DFT results

| crystal | space group | case | theory | result |
|---|---|---|---|---|
| SnPbGe3Si3 | Pm | -0.8% biaxial strain in the (001) plane | r2SCAN | lowest optical phonon at the zone centre (negative if imaginary) 41.44 cm⁻¹ |
| B4CO4 | I-4 | - | r2SCAN | hole mass (harmonic mean over directions) 1.677 m_e |